{"compound": "CdHg2Ag2Te4 (102) surface", "space_group": "I-42m", "method": "r²SCAN+rVV10", "surface energy [J/m²]": 0.3}
{"compound": "BaSF (210) surface", "space_group": "P4/nmm", "method": "r2SCAN meta-GGA", "remark": "perhaps lowered by a distortion", "surface energy [J/m²]": 0.0}
{"compound": "Be3LiNOF8 (3-1-21) surface", "space_group": "R3", "method": "r²SCAN+D3", "surface energy [J/m²]": 0.3}
{"compound": "NiAs-type BaO", "space_group": "P63/mmc", "system": "(10-11) surface", "method": "r2SCAN meta-GGA", "remark": "perhaps lowered by a distortion", "surface energy [J/m²]": 0.6}
{"compound": "Bi3PTe2Br2 (01-15) surface", "space_group": "R3m", "method": "r²SCAN+rVV10", "surface energy [J/m²]": 0.5}
{"compound": "Hf3MgB8 (112) surface", "space_group": "Pmmm", "method": "r2SCAN meta-GGA", "surface energy [J/m²]": 2.7}
{"compound": "SiSF8", "space_group": "R3", "system": "(10-10) surface", "method": "r²SCAN+rVV10", "surface energy [J/m²]": 0.1}
{"compound": "Hf2AlSi2", "space_group": "Immm", "system": "(112) surface", "method": "r2SCAN meta-GGA", "surface energy [J/m²]": 1.5}
{"compound": "V2PtSe6 (40-1) surface", "space_group": "C2/m", "method": "r²SCAN+rVV10", "surface energy [J/m²]": 0.3}
{"compound": "AlFeN2 (118) surface", "space_group": "P-4m2", "method": "r2SCAN meta-GGA", "surface energy [J/m²]": 2.1}
{"compound": "B6O7N5H11 (011) surface", "space_group": "P-1", "method": "r²SCAN+rVV10", "surface energy [J/m²]": 0.2}
{"compound": "InN (indium nitride)", "space_group": "P63mc", "system": "(21-30) facet", "method": "r2SCAN meta-GGA", "surface energy [J/m²]": 1.6}
{"compound": "CdHgSbP3 (100) surface", "space_group": "P41", "method": "r2SCAN meta-GGA", "surface energy [J/m²]": 0.5}
{"compound": "CdAg2SiTe4 (102) surface", "space_group": "I-4", "method": "r2SCAN meta-GGA", "surface energy [J/m²]": 0.3}
{"compound": "SiBCP (11-20) surface", "space_group": "R3m", "method": "r²SCAN+rVV10", "surface energy [J/m²]": 2.5}
{"compound": "Sn2Zr11Te3 (010) surface", "space_group": "F222", "method": "r²SCAN+rVV10", "surface energy [J/m²]": 1.5}
{"compound": "RhGa2ScO6 (100) surface", "space_group": "P21/m", "method": "r2SCAN meta-GGA", "surface energy [J/m²]": 0.7}
{"compound": "Pb2Dy3Nd3C2 (11-20) surface", "space_group": "R-3m", "method": "r2SCAN meta-GGA", "surface energy [J/m²]": 1.2}
{"compound": "Hf3CN", "space_group": "R-3", "system": "(0001) surface", "method": "r2SCAN meta-GGA", "surface energy [J/m²]": 2.5}
{"compound": "ReWSi2 (10-12) surface", "space_group": "P-6m2", "method": "r2SCAN meta-GGA", "surface energy [J/m²]": 2.6}
{"compound": "Ga3NaN3H (11-20) surface", "space_group": "P3m1", "method": "r2SCAN meta-GGA", "surface energy [J/m²]": 1.6}
{"compound": "NiFe3 (100) surface", "space_group": "P4/mmm", "method": "r2SCAN meta-GGA", "surface energy [J/m²]": 2.4}
{"compound": "Ca2Si5N8 (110) surface", "space_group": "Cc", "method": "r2SCAN meta-GGA", "surface energy [J/m²]": 1.9}
{"compound": "In2TeO6 (indium tellurate)", "space_group": "P321", "system": "(11-20) facet", "method": "r2SCAN meta-GGA", "surface energy [J/m²]": 1.3}
{"compound": "CsAsTe (114) surface", "space_group": "P-421c", "method": "r²SCAN+rVV10", "surface energy [J/m²]": 0.2}
{"compound": "RuZrSi2 (132) surface", "space_group": "Cmcm", "method": "r2SCAN meta-GGA", "surface energy [J/m²]": 1.7}
{"compound": "Ta3Sb", "space_group": "Pm-3n", "system": "(321) surface", "method": "DFT (PBEsol)", "surface energy [J/m²]": 2.3}
{"compound": "NbMnLaSrO6 (001) surface", "space_group": "Pc", "method": "r²SCAN+U", "surface energy [J/m²]": 1.2}
{"compound": "NbO2 (niobium dioxide)", "space_group": "P21/c", "system": "(30-2) facet", "method": "r²SCAN+rVV10", "surface energy [J/m²]": 1.2}
{"compound": "PdSi64 (211) surface", "space_group": "P-43m", "method": "r2SCAN meta-GGA", "remark": "may be polar", "surface energy [J/m²]": 1.5}
{"compound": "BaLi2SiS4 (001) surface", "space_group": "I-42m", "method": "r2SCAN meta-GGA", "surface energy [J/m²]": 0.6}
{"compound": "ordered Sr0.5Ca0.5O2 (111) surface", "space_group": "C2", "method": "r2SCAN meta-GGA", "surface energy [J/m²]": 0.7}